First-principles data

| Compound | Space group | System | Method | Result |
|---|---|---|---|---|
| orthorhombic Hf$_2$ON$_2$ | Pnma, no. 62 | - | DFT-HSE06 | calculated smallest direct gap 0.88 eV |
| tetragonal LuTh$_2$H$_6$ | I4/mmm, no. 139 | - | r2SCAN+rVV10 | mass density 9.56 g/cm³; decomposition energy (negative if stable) 2 meV/atom; cohesive energy of the solid 4.14 eV atom⁻¹; Fermi-level density of states 0.19 per eV per atom |
| hexagonal SrNiO$_3$ | P6$_3$/mmc, no. 194 | - | r2SCAN+U | E$_f$ -1.85 eV atom⁻¹ |
| orthorhombic La$_3$Zn$_{11}$ | Immm, no. 71 | - | DFT-r2SCAN | E$_f$ -0.35 eV atom⁻¹ |
| TlRhF3 | Pm-3m | - | DFT-r2SCAN | mass density 7.89 g/cm³; cohesive energy of the solid 3.66 eV atom⁻¹; Fermi-level density of states 0.14 per eV per atom |
| triclinic Ca$_2$LuF$_7$ | P$\bar{1}$, no. 2 | - | DFT-r2SCAN | mass density 5.22 g/cm³; decomposition energy (negative if stable) 40 meV/atom; cohesive energy of the solid 5.73 eV atom⁻¹ |
| monoclinic CsPbO(CO$_3$) | Cm, no. 8 | - | r2SCAN+rVV10 | total magnetic moment per atom 0.00 μ_B/atom |
| L21 Pd$_2$MnAl | - | - | DFT-r2SCAN | shear modulus 40 GPa; tensile modulus 111 GPa |
| orthorhombic Lu$_3$Pd$_2$PtP$_3$ | Amm2, no. 38 | - | DFT-r2SCAN | volume 17.1 Å^3/atom |
| orthorhombic HoAu$_4$ | Pmm2, no. 25 | - | DFT-PBE | shear modulus 21.1 GPa |
| rhombohedral Ag$_3$NiCl$_8$ | R$\bar{3}$, no. 148 | - | r2SCAN+U | E$_f$ -0.62 eV atom⁻¹ |
| tetragonal Os$_3$Ga$_2$Ge$_3$ | P$\bar{4}$n2, no. 118 | - | DFT-HSE06 | calculated smallest direct gap 1.54 eV |
| monoclinic Y$_2$Te$_3$ | C2/m, no. 12 | - | r2SCAN+rVV10 | mass density 5.39 g/cm³; cohesive energy of the solid 4.87 eV atom⁻¹ |
| orthorhombic NbMoAs | Pnma, no. 62 | - | DFT-PBE | volume 16.3 Å^3/atom |
| rhombohedral Li$_2$TiWO$_6$ | R3, no. 146 | - | DFT-r2SCAN | mass density 5.68 g/cm³; decomposition energy (negative if stable) 11 meV/atom; cohesive energy of the solid 5.97 eV atom⁻¹ |
| rhombohedral LaAl(BO$_3$)$_2$ | R$\bar{3}$, no. 148 | gap: HSE06, wavelength: 589, thickness: 500 | r2SCAN with independent particles and HSE06's gap, at 589 nm | refractive index at 589 nm 1.75; Δn at 589 nm 0.054 |